Task: estimate the DFT-HSE06 result for a Rh<sub>3</sub>TiZr<sub>2</sub>(001) slab (#71) (7.3 Å slab).
Answer: computed E<sub>g</sub> 0.00 eV